Calculated properties

Calculations on an ordered monolayer of the carboxylic acid C9H18O2 (R-COOH → RCOO* + ½ H2, R = octyl) on clean Mo(110) (4.09 molecules per nm², 2 per cell) with optB88-vdW on rev-vdW-DF2 geometries (remark: this kind of calculation missed its lab check; such changes were mostly too negative; noisy by about 0.05 eV; a carboxylate has bent over, and binds through its carbon too) yield a change in work function on coating of -0.74 eV.